{"compound": "LaAu2ZnGa2", "space_group": "P-3m1", "system": "(11-20) surface, 8.8 Å film", "method": "DFT (r2SCAN)", "work function φ [eV]": 4.0}
{"compound": "HfSe2Te4Zr2", "space_group": "Cm, #8", "method": "HSE06+D3(BJ)", "remark": "doubtful: it includes the strain energy of another functional's geometry", "formation energy [eV/atom]": -1.2}
{"compound": "SnTi2(0 0 1) surface", "space_group": "I4/mmm, #139", "system": "13.5 Å thick", "method": "DFT (PBEsol)", "surface energy per unit area [J/m²]": 2.8}
{"compound": "Cs2VF4", "space_group": "I4/mmm", "system": "(100) surface, 8.5 Å film", "method": "hybrid DFT (HSE06)", "remark": "not the ground state", "magnetic moment per atom [μ_B/atom]": 0.4}
{"compound": "BRh3Sn(1 0 1) surface", "space_group": "P4/mbm, #127", "system": "10.2 Å thick", "method": "hybrid DFT (HSE06)", "work function φ [eV]": 4.4}
{"compound": "AgAlCd2Se4", "space_group": "I-42m, #121", "method": "DFT (r2SCAN)", "cell length a [Å]": 6.075, "c lattice constant [Å]": 11.57}
{"compound": "BiSbSc2Te6", "space_group": "Pm, #6", "system": "2D form, N = 2 layers", "method": "r2SCAN+D3(BJ)", "remark": "doubtful", "ionization potential (IP) [eV]": 3.6}
{"compound": "AlCu2Sc4Zn(11-20) surface", "space_group": "R-3m, #166", "system": "9.3 Å thick", "method": "PET-MAD-S 1.6 (machine-learned potential)", "surface energy per unit area [J/m²]": 1.4}